Simulation summary

[PBEsol+D3(BJ)] triclinic Cd2Hg4S3Se3 in P1 (remark: doubtful: it includes the strain energy of another functional's geometry): formation energy from the elements = -0.32 eV per atom